DFT results

Task: estimate the PW91 result for CuSbF4 (space group Cmmm) (at 6 GPa) (remark: doubtful).
Answer: density of electronic states g(E) within roughly 0.2 eV on either side of the Fermi level 0.480 states/eV per atom

Task: estimate the optB88-vdW result for TaSnS4 (space group P-6m2).
Answer: density of electronic states g(E) within roughly 0.2 eV on either side of the Fermi level 0.494 states/eV per atom

Task: estimate the WC result for Pd₂Pt₂GeSi₃ (space group Pm, monoclinic).
Answer: density of electronic states g(E) within roughly 0.2 eV on either side of the Fermi level 0.268 states/eV per atom

Task: estimate the GGA-PBE result for CoPdPt (space group P3m1) (on the lattice of CoPdNi).
Answer: density of electronic states g(E) within roughly 0.2 eV on either side of the Fermi level 0.967 states/eV per atom, average Fermi velocity 4.126 10⁵ m/s, spin polarization around the Fermi energy -57.99 %, maximum atom-resolved spin moment 1.886 μ_B, direction-averaged Drude plasma frequency 7.229 eV and unscreened plasma energy in the basal plane 7.758 eV

Task: estimate the rev-vdW-DF2 result for ReHfS₂Se₂ (space group P3m1, trigonal) ((0001) biaxial strain, ε = -1.5%).
Answer: density of electronic states g(E) within roughly 0.2 eV on either side of the Fermi level 0.571 states/eV per atom, energy relative to the unstrained structure 6.901 meV per atom and half-trace of the in-plane stress tensor (compression negative) -3.372 GPa

Q: What does GGA-PBE give for HfZrPt6B (space group P4mm)?
A: The density of electronic states g(E) within roughly 0.2 eV on either side of the Fermi level is 0.304 states/eV per atom.

Q: What does LDA give for NiPtFe (space group P3m1, trigonal) ((0001) biaxial strain, ε = +3%)?
A: The density of electronic states g(E) within roughly 0.2 eV on either side of the Fermi level is 0.960 states/eV per atom, the average Fermi velocity is 3.571 10⁵ m/s, the spin polarization around the Fermi energy is -59.46 %, the maximum atom-resolved spin moment is 2.814 μ_B, the energy relative to the unstrained structure is 31.25 meV per atom and the half-trace of the in-plane stress tensor (compression negative) is 12.60 GPa.

Q: What does r²SCAN give for SnRh (space group P2₁3, cubic) (remark: doubtful)?
A: The density of electronic states g(E) within roughly 0.2 eV on either side of the Fermi level is 0.229 states/eV per atom.

Task: estimate the GGA-PBEsol result for Ni6GeSi (space group P4/mmm) (-3% biaxial strain in the (001) plane, other dimensions held) (remark: doubtful).
Answer: density of electronic states g(E) within roughly 0.2 eV on either side of the Fermi level 0.426 states/eV per atom

Q: What does LDA give for AlPdLi₂ (space group F4̄3m, cubic)?
A: The density of electronic states g(E) within roughly 0.2 eV on either side of the Fermi level is 0.359 states/eV per atom, the average Fermi velocity is 8.581 10⁵ m/s, the direction-averaged Drude plasma frequency is 7.514 eV and the ρ0λ averaged over transport directions is 8.069 10⁻¹⁶ Ω m².

Q: What does GGA-PBE give for VNbTaN₃ (space group P3m1, trigonal) (+3% uniaxial deformation along [0001]) (remark: doubtful)?
A: The density of electronic states g(E) within roughly 0.2 eV on either side of the Fermi level is 0.092 states/eV per atom.

Task: estimate the r2SCAN+SOC result for LiCaPb (space group P-6m2).
Answer: density of electronic states g(E) within roughly 0.2 eV on either side of the Fermi level 0.339 states/eV per atom

Task: estimate the rSCAN result for Nb₂CS MAX phase (space group P6₃/mmc, hexagonal).
Answer: density of electronic states g(E) within roughly 0.2 eV on either side of the Fermi level 0.390 states/eV per atom

Q: What does GGA-PBE give for Ni₃CoSi₄ (space group Pm, monoclinic)?
A: The density of electronic states g(E) within roughly 0.2 eV on either side of the Fermi level is 0.277 states/eV per atom.

Task: estimate the MS2 result for Pt4GeSi3 (space group Pm) (+1% biaxial strain in the (010) plane).
Answer: density of electronic states g(E) within roughly 0.2 eV on either side of the Fermi level 0.234 states/eV per atom

Q: What does LDA (VWN) give for antiperovskite Fe3RhN (space group Pm-3m) (+1% biaxial strain in the (001) plane, other dimensions held)?
A: The density of electronic states g(E) within roughly 0.2 eV on either side of the Fermi level is 1.079 states/eV per atom, the spin polarization around the Fermi energy is -25.79 % and the maximum atom-resolved spin moment is 2.448 μ_B.

Q: What does GGA-PBEsol give for Pt₆FeMn (space group P4/mmm, tetragonal)?
A: The density of electronic states g(E) within roughly 0.2 eV on either side of the Fermi level is 0.848 states/eV per atom, the spin polarization around the Fermi energy is 2.45 % and the maximum atom-resolved spin moment is 3.768 μ_B.

Task: estimate the GGA-PBE result for NiFeB₂ (space group I4̄m2, tetragonal).
Answer: density of electronic states g(E) within roughly 0.2 eV on either side of the Fermi level 0.593 states/eV per atom, spin polarization around the Fermi energy -36.74 % and maximum atom-resolved spin moment 1.099 μ_B

Task: estimate the rSCAN result for SrGeCO (space group P3m1, trigonal).
Answer: density of electronic states g(E) within roughly 0.2 eV on either side of the Fermi level 0.949 states/eV per atom and average Fermi velocity 2.021 10⁵ m/s

Q: What does revPBE give for Al₂CoNb (space group I4̄m2, tetragonal)?
A: The density of electronic states g(E) within roughly 0.2 eV on either side of the Fermi level is 0.799 states/eV per atom and the average Fermi velocity is 2.554 10⁵ m/s.

Task: estimate the GGA-PBE result for In2GaSb3 (space group P3m1).
Answer: density of electronic states g(E) within roughly 0.2 eV on either side of the Fermi level 0.029 states/eV per atom

Task: estimate the r²SCAN result for VTaO₄ (space group Cmmm, orthorhombic) (lattice parameters set to TaNbO₄ values).
Answer: density of electronic states g(E) within roughly 0.2 eV on either side of the Fermi level 0.302 states/eV per atom, spin polarization around the Fermi energy 80.75 % and maximum atom-resolved spin moment 1.462 μ_B

Task: estimate the r²SCAN result for PbRu₂SrO₆ (space group P4/mmm, tetragonal) (at 2 GPa).
Answer: density of electronic states g(E) within roughly 0.2 eV on either side of the Fermi level 0.980 states/eV per atom

Q: What does GGA-PBEsol give for MoGe (space group P2₁3, cubic)?
A: The density of electronic states g(E) within roughly 0.2 eV on either side of the Fermi level is 0.725 states/eV per atom.

Q: What does GGA-PBEsol give for ZrHf₃N₂ (space group Amm2, orthorhombic) (-2.4% uniaxial deformation along [001])?
A: The density of electronic states g(E) within roughly 0.2 eV on either side of the Fermi level is 0.436 states/eV per atom, the energy relative to the unstrained structure is 9.523 meV per atom and the uniaxial stress σ (positive in tension) is -8.477 GPa.

Q: What does BLYP give for Hg₂CuNi (space group P4/mmm, tetragonal)?
A: The density of electronic states g(E) within roughly 0.2 eV on either side of the Fermi level is 0.504 states/eV per atom and the average Fermi velocity is 6.581 10⁵ m/s.

Q: What does GGA-PBEsol give for PbGaZn₃Ni₃ (space group Amm2, orthorhombic)?
A: The density of electronic states g(E) within roughly 0.2 eV on either side of the Fermi level is 0.487 states/eV per atom.

Task: estimate the PW91 result for Co₃Fe (space group P4/mmm, tetragonal) ((100) biaxial strain, ε = +2%).
Answer: density of electronic states g(E) within roughly 0.2 eV on either side of the Fermi level 1.073 states/eV per atom, average Fermi velocity 3.017 10⁵ m/s, spin polarization around the Fermi energy -68.28 % and maximum atom-resolved spin moment 2.652 μ_B

Task: estimate the LDA result for fluorite-type nickel disilicide (-2.4% [001] uniaxial strain, lateral dimensions fixed).
Answer: density of electronic states g(E) within roughly 0.2 eV on either side of the Fermi level 0.289 states/eV per atom, average Fermi velocity 6.509 10⁵ m/s, energy relative to the unstrained structure 4.723 meV per atom and uniaxial stress σ (positive in tension) -5.061 GPa

Q: What does r²SCAN give for Ru₂CaSrO₆ (space group I4̄2m, tetragonal) (+2% uniaxial deformation along [100])?
A: The density of electronic states g(E) within roughly 0.2 eV on either side of the Fermi level is 0.755 states/eV per atom, the energy relative to the unstrained structure is 1.908 meV per atom and the uniaxial stress σ (positive in tension) is 2.873 GPa.

Task: estimate the PW91 result for SbNiO₃ (space group P4mm, tetragonal).
Answer: density of electronic states g(E) within roughly 0.2 eV on either side of the Fermi level 0.397 states/eV per atom

Task: estimate the GGA-PBEsol result for PtCuIrRu (space group P4mm, tetragonal).
Answer: density of electronic states g(E) within roughly 0.2 eV on either side of the Fermi level 0.661 states/eV per atom, average Fermi velocity 4.870 10⁵ m/s, direction-averaged Drude plasma frequency 5.892 eV, unscreened plasma energy in the basal plane 6.273 eV, unscreened plasma frequency along c 5.042 eV and ρ0λ averaged over transport directions 7.901 10⁻¹⁶ Ω m²